crystal  space group  functional  remark  self-trapping energy E_ST of a hole [eV]
GaS  No. 166  r2SCAN+rVV10  no self-trapped carrier was found  0.00